{"formula": "methylated a-SiO2 slab modeling SiOCH, bearing 2.8 Si-CH3 groups and 1.4 OH groups per nm²", "case": "reaction Ru(tmm)(CO)3 → Ru(tmm)(CO)2* + CO (Ru(tmm)(CO)3 = tricarbonyl(trimethylenemethane)ruthenium) at a full inhibitor layer of octylphosphonic acid (bound by OctPO3H2 + OH* → PC8H18O3* + H2O; 0.7 per nm²), 1.45 nm² supercell", "xc": "rev-vdW-DF2//r2SCAN+rVV10", "remark": "not checked against measurements; a spectator ligand has slipped on or left its metal; from a constrained structure, not a true saddle; one patch of a glass that a learned potential made; the constraint may raise the top; the slab may have a lower form; the true top may be higher", "transition-state energy (relative to the separated reactants) [eV]": 1.98, "activation barrier (from the adsorbed state) [eV]": 2.55, "shift of the transition-state energy by the inhibitor (inhibited less uninhibited surface, each at its best site) [eV]": 0.77}
{"formula": "bare W(110) slab", "case": "reaction Hf(NMe2)4 → C8H23HfN4* + H* (by C-H scission; Hf(NMe2)4 = tetrakis(dimethylamido)hafnium) at a full inhibitor layer of butanethiol (bound by BuSH → C4H9* + S* + ½ H2; 2.7 per nm²), less one molecule per cell,, 1.48 nm² supercell", "xc": "rev-vdW-DF2//r2SCAN+rVV10", "remark": "not checked against measurements; an unconfirmed saddle", "transition-state energy (relative to the separated reactants) [eV]": -0.46, "activation barrier (from the adsorbed state) [eV]": 0.50, "shift of the transition-state energy by the inhibitor (inhibited less uninhibited surface, each at its best site) [eV]": 2.58}
{"formula": "amorphous Si3N4, surface groups: 4.3 NH2/nm² + 4.3 NH/nm²", "case": "reaction MoCl5 → MoCl5* (in which the surface's Si-N bond parts), 1.16 nm² supercell", "xc": "r2SCAN+rVV10", "remark": "this method missed its lab check on barriers; its edge-sharing tetrahedra may be unusually reactive; one patch of a glass that a learned potential made; the slab has a lower form", "transition-state energy (relative to the separated reactants) [eV]": -0.99}
{"formula": "bare Ru(0001) slab", "case": "reaction Ru(chd)(CO)3 → Ru(chd)(CO)3* (between the inhibitors; Ru(chd)(CO)3 = tricarbonyl(1,3-cyclohexadiene)ruthenium) at a full inhibitor layer of bis(dimethylamino)dimethylsilane (bound by SiMe2(NMe2)2 → SiC6H17N2* + ½ H2; 1.9 per nm²), 1.57 nm² supercell", "xc": "r2SCAN+rVV10", "remark": "not checked against measurements; the inhibitors move aside, over an unknown barrier; the top may be a constrained point on the way into the layer", "transition-state energy (relative to the separated reactants) [eV]": 0.35, "activation barrier (from the adsorbed state) [eV]": 0.95}
{"formula": "bare Cu(111) slab", "case": "reaction [C4H10O3P]* + Ru(dmbd)(CO)3 → [C4H10O3P]Ru(dmbd)(CO)2* + CO (Ru(dmbd)(CO)3 = tricarbonyl(2,3-dimethylbutadiene)ruthenium) at a full inhibitor layer of butylphosphonic acid (bound by BuPO3H2 → PC4H10O3* + ½ H2; 5.4 per nm²), less one molecule per cell,, 1.48 nm² supercell", "xc": "optB88-vdW//r2SCAN+rVV10", "remark": "not checked against measurements; from a constrained structure, not a true saddle; the reference layer relaxed to a lower form", "transition-state energy (relative to the separated reactants) [eV]": 2.62, "activation barrier (from the adsorbed state) [eV]": 3.26}
{"formula": "amorphous Al2O3 with 7.2×10¹⁴ OH/cm²", "case": "reaction WF6 → WF5* + F* at a full inhibitor layer of acetic acid (bound by AcOH + OH* → C2H3O2* + H2O; 5.4 per nm²), less one molecule per cell,, 1.11 nm² supercell", "xc": "rev-vdW-DF2//r2SCAN+rVV10", "remark": "not checked against measurements; a higher saddle may lie on the way; a surface atom is drawn up, over an unknown barrier; one patch of a glass that a learned potential made; the reference layer relaxed to a lower form; the slab has a lower form; the top may be a constrained point on the way into the layer", "transition-state energy (relative to the separated reactants) [eV]": 2.26, "shift of the transition-state energy by the inhibitor (inhibited less uninhibited surface, each at its best site) [eV]": 3.35}
{"formula": "amorphous Ta2O5 with 4.7×10¹⁴ OH/cm²", "case": "reaction O-[C5H13O2Si]* + HfCl4 → O-HfCl3* + [C5H13O2Si]Cl at a full inhibitor layer of trimethoxy(propyl)silane (bound by Si(nPr)(OMe)3 + H* → SiC5H13O2* + CH4O; 1.6 per nm²), 1.27 nm² supercell", "xc": "optB88-vdW//r2SCAN+rVV10", "remark": "not checked against measurements; one patch of a glass that a learned potential made; the slab has a lower form", "transition-state energy (relative to the separated reactants) [eV]": 0.46, "activation barrier (from the adsorbed state) [eV]": 1.96, "reaction energy (from the separated reactants to the adsorbed products) [eV]": -0.65, "reaction energy (from the separated reactants to the separated products) [eV]": 0.72}
{"formula": "bare TiN(100)", "case": "reaction [C5H7O2]* + WCl5 → Cl* + [C5H7O2]WCl4* at a full inhibitor layer of acetylacetone (enol) (bound by Hacac → C5H7O2* + ½ H2; 3.4 per nm²), 1.78 nm² cell", "xc": "r2SCAN+rVV10", "remark": "not checked against measurements", "transition-state energy (relative to the separated reactants) [eV]": 0.26}
{"formula": "amorphous HfO2 with 6.7×10¹⁴ OH/cm²", "case": "reaction O-H* + Hf(NMe2)4 → O-Hf(NMe2)3* + HNMe2 (Hf(NMe2)4 = tetrakis(dimethylamido)hafnium) at a full inhibitor layer of 1,3-dimethylimidazol-2-ylidene (bound by IMe + H* → C5H9N2*; 0.8 per nm²), 1.19 nm² supercell", "xc": "optB88-vdW//r2SCAN+rVV10", "remark": "not checked against measurements; one patch of a glass that a learned potential made", "transition-state energy (relative to the separated reactants) [eV]": -1.99, "shift of the transition-state energy by the inhibitor (inhibited less uninhibited surface, each at its best site) [eV]": 0.03, "reaction energy (from the separated reactants to the adsorbed products) [eV]": -3.35, "reaction energy (from the separated reactants to the separated products) [eV]": -2.22}